With r²SCAN, we obtain for tetragonal intermetallic HfAg5 (P4/mmm) a phonon contribution to the basal-plane electrical resistivity at 300 K of 18.17 μΩ cm, a 300 K lattice-scattering resistivity along c of 24.82 μΩ cm, a λ_e-ph of 0.629 and an electron MFP at 300 K of 8.152 nm.